ZrSi3S8 (#4) was studied in HSE06, where its calculated band gap equals 2.18 eV.